Computed values

According to DD-RSH-CAM, a boron-for-zinc substitution in ordered ZnSe0.25S0.75 [P-43m, no. 215] (chemically ordered alloy) has a B–S nearest-neighbour bond length for charge +1 of 1.97 angstrom, a displacement of B from the lattice site in charge state +1 of 0.02 angstrom, a B–S nearest-neighbour bond length for charge -1 of 1.90 angstrom and a displacement of B from the lattice site in charge state -1 of 1.16 angstrom. According to DD-RSH-CAM, a B_S center in sphalerite (ZnS) (remark: this charge state isn't settled) has a B–S nearest-neighbour bond length for charge +3 of 1.84 angstrom, a displacement of B from the lattice site in charge state +3 of 2.29 angstrom, a B–Zn nearest-neighbour bond length for charge 0 of 2.22 angstrom, a displacement of B from the lattice site in charge state 0 of 0.01 angstrom, a B–Zn nearest-neighbour bond length for charge -1 of 2.08 angstrom and a displacement of B from the lattice site in charge state -1 of 0.09 angstrom.